{"formula": "cubic MgMnCoPt", "sg": "F-43m, no. 216", "xc": "DFT-r2SCAN", "net magnetic moment μ [μB per atom]": 1.28}
{"formula": "tetragonal Sc3Ni2Al", "sg": "P4/mmm, no. 123", "xc": "DFT-PBEsol", "bulk modulus K [GPa]": 101}
{"formula": "tetragonal LaRhPtSi2", "sg": "P4/nmm, no. 129", "xc": "HSE03", "mean atomic volume [A^3/atom]": 17.7}
{"formula": "orthorhombic BaSr2FeO5", "sg": "Immm, no. 71", "case": "ferromagnetic", "xc": "SCAN+rVV10", "remark": "doubtful: it includes the strain energy of another functional's geometry", "ΔHf [eV/atom]": -2.66}